Zr substituting for Ti in β-Al2TiO5 (space group Cmcm) (1 in 6) was studied in DFT-PBEsol, where its substitution energy equals -0.37 eV. Within DFT (LDA), F substituting for O (site 2 of 2) in NaFeO2 (space group Pc) (1 in 16) (remark: doubtful: it includes the strain energy of another functional's geometry) is found to have a substitution energy of 0.15 eV. Within MACE-MPA-0+D3(BJ) (machine-learned potential), an As-for-S substitution in AuAgS (space group P2_1/m, #11) (sublattice concentration 1/12) is found to have a substitution energy of 0.80 eV. A Si-for-Te substitution in skippenite (Bi2Se2Te) (space group R-3m, #166) (sublattice concentration 1/7) was studied in r2SCAN+D3(BJ)+SOC (remark: doubtful: it includes the strain energy of another functional's geometry), where its substitution energy equals 2.98 eV. An As-for-Se substitution (next to 4 Zn) in Zn2MgSSe2 (space group Imm2, #44) (sublattice concentration 1/10) was studied in DFT-PBEsol, where its substitution energy equals 2.27 eV. A Sc-for-Mg substitution in Cu4MgCa2 (space group I4/mcm, #140) (sublattice concentration 1/4) was studied in DFT-PBEsol, where its substitution energy equals -0.10 eV. A S-for-I substitution (site 3 of 6) in ReI3 (space group P2_1/m, #11) (sublattice concentration 1/18) was studied in r2SCAN+rVV10, where its substitution energy equals 0.71 eV. Au substituting for Co (site 1 of 2) in MgCo6Zn6 (space group C2/m) (1 in 12) was studied in DFT (r2SCAN) (remark: doubtful: it includes the strain energy of another functional's geometry), where its substitution energy equals 0.15 eV. Within MS-B86bl, Nb substituting for Ta in TaIr5Al4 (space group P4/mmm) (1 in 4) (remark: doubtful: it includes the strain energy of another functional's geometry) is found to have a substitution energy of 0.00 eV. A S-for-O substitution (site 4 of 4) in VTi3O8 (space group P2/m, #10) (sublattice concentration 1/32) was studied in hybrid DFT (HSE06), where its substitution energy equals 4.29 eV. Within r2SCAN+rVV10, a Fe-for-Ru substitution in NiRu2Mo (space group P4/mmm, #123) (sublattice concentration 1/16) is found to have a substitution energy of 0.19 eV. Within DFT (r2SCAN), an Al-for-Zn substitution in ZnAuTi4C2 (space group P-6m2, #187) (sublattice concentration 1/4) is found to have a substitution energy of -0.62 eV. An Al-for-Co substitution in PtCoIr2 (space group P4mm, #99) (sublattice concentration 1/8) was studied in SevenNet-l3i5 (machine-learned potential), where its substitution energy equals -1.89 eV. Within hybrid DFT (HSE06), a Sb-for-Te substitution (next to 4 Ag and 2 Bi) in BiAg3Te4 (space group C2/m, #12) (sublattice concentration 1/12) (remark: doubtful: it includes the strain energy of another functional's geometry) is found to have a substitution energy of 0.65 eV. Within r2SCAN+rVV10, a Hf-for-Ti substitution in C11b PdTi2 (sublattice concentration 1/18) is found to have a substitution energy of 0.09 eV. Within r2SCAN+rVV10+SOC, an Au-for-Ge substitution (6-fold site) in Al6Ge5 (space group R-3c, #167) (sublattice concentration 1/20) (remark: doubtful: it includes the strain energy of another functional's geometry) is found to have a substitution energy of -0.17 eV. A S-for-Te substitution in Nb3Te2 (space group I4/mmm, #139) (sublattice concentration 1/10) was studied in BEEF-vdW, where its substitution energy equals -0.98 eV. Within PET-OMat-S (machine-learned potential), an In-for-Cd substitution (site 1 of 6) in ordered CdS0.5Se0.5 (space group Pm, #6) (sublattice concentration 1/12) is found to have a substitution energy of 0.44 eV. Within DFT (LDA), a Ni-for-Cu substitution (6-fold site) in Cu3Co3S8 (space group R-3m, #166) (sublattice concentration 1/6) (remark: doubtful: it includes the strain energy of another functional's geometry) is found to have a substitution energy of -1.26 eV. Within vdW-DF-cx, a Li-for-Au substitution in AuTi4C2As (space group P-6m2, #187) (sublattice concentration 1/4) (remark: doubtful: it includes the strain energy of another functional's geometry) is found to have a substitution energy of 1.12 eV. An Au-for-Ga substitution in Heusler GaMnCo2 (space group Fm-3m, #225) (sublattice concentration 1/8) was studied in PET-OMat-S (machine-learned potential), where its substitution energy equals 2.01 eV. A Cl-for-S substitution (site 1 of 2) in ordered GeS0.25Se0.75 (space group Pm, #6) (sublattice concentration 1/4) was studied in MACE-MPA-0 (machine-learned potential) (remark: doubtful: it includes the strain energy of another functional's geometry), where its substitution energy equals -0.07 eV. Within DFT (r2SCAN), a Fe-for-Al substitution (site 1 of 2) in Al2In4P3As3 (space group P3m1, #156) (sublattice concentration 1/8) is found to have a substitution energy of 2.03 eV. Within DFT (r2SCAN), an In-for-Zn substitution (6-fold site) in VZn2O4 (space group Imma, #74) (sublattice concentration 1/8) is found to have a substitution energy of 0.29 eV.